Calculated properties

| compound | symmetry | method | elastic shear modulus [GPa] | modulus of elasticity [GPa] |
|---|---|---|---|---|
| NbSe2Br2 | P-1 | r2SCAN+rVV10 | 16 | 40 |
| ZrMnGe | I4/mmm | r2SCAN | 68 | 169 |
| SnAcGe | Cmcm | r2SCAN | 31 | 79 |
| GaBeLiAs2 | P-4m2 | r2SCAN | 58 | 137 |
| Mg5In4Ga4Se17 | I-4 | r2SCAN+rVV10 | 18 | 47 |
| LaCs2Sb4O12F | R-3 | r2SCAN+rVV10 | 25 | 63 |
| LiAg3Se2 | Pn-3m | r2SCAN+rVV10 | 10 | 30 |
| MnCoSiO4 | Pnma | r2SCAN+U | 55 | 147 |
| Ni16V6Si7 | Fm-3m | r2SCAN | 107 | 272 |
| Sn6HgPbCa20As6Se18 | P-31m | PBEsol | 26 | 63 |
| Pt3NiZnO8 | R-3m | r2SCAN+U | 52 | 133 |
| AlSiAs | P3m1 | r2SCAN | 49 | 122 |